Mg1 S2 Se1 Zn2 [P3m1], As substituting for Se, under +1.5% of biaxial strain in the (0001) plane (on the ordered crystal's own axes), 1 in 4 by DFT (PBE) → energy of substitution 2.0 eV
Hf4 S6 Ta1 Te4 [P-3m1], I substituting for Te (site 2 of 2), 1 in 16 by rev-vdW-DF2 (remark: doubtful: it includes the strain energy of another functional's geometry) → energy of substitution -0.3 eV
Ga3 In1 N6 Sc2 [Pm], Sn substituting for Ga (site 3 of 3), 1 in 6 by DFT (PBEsol) → energy of substitution 1.3 eV
ordered Si₀.₅Ge₀.₅ [P3m1], B substituting for Si (site 3 of 6), 1 in 18 by PET-OMat-S (machine-learned potential) → energy of substitution 0.8 eV